First-principles data

Q: What does r²SCAN give for cubic perovskite BaFeO$_{3}$ (in the ferromagnetic phase)?
A: The mean density of states in a window of roughly ±0.4 eV centred on E$_{F}$ is 0.166 states/eV per atom, the spin polarization ratio near the Fermi energy is 32.21 % and the highest spin magnetic moment among all atomic sites is 3.465 Bohr magnetons.

Q: What does WC give for CdHg3Te4 (P-4m2)?
A: The lowest optical-branch frequency at the BZ center (negative for an imaginary mode) is 26.77 1/cm.

Q: What does SevenNet-l3i5+D3(BJ) (machine-learned potential) give for ScIn$_{2}$AlO$_{6}$ (R3) (100% unlike-species pairs, R3 ordering)?
A: The mean atomic volume is 11.4 Å³ per atom.

Task: estimate the PET-OMat-S (machine-learned potential) result for CuAu-ordered In$_{0.5}$Ga$_{0.5}$P (P$\bar{4}$m2).
Answer: C44 48.27 GPa, Poisson's ratio (Hill) 0.266, empirically estimated Vickers hardness 5.620 GPa, polycrystalline longitudinal elastic wave velocity v$_{l}$ 5.181 km s⁻¹, transverse elastic wave velocity in the polycrystal 2.927 km s⁻¹ and Θ$_{D}$ (elastic) 338.1 K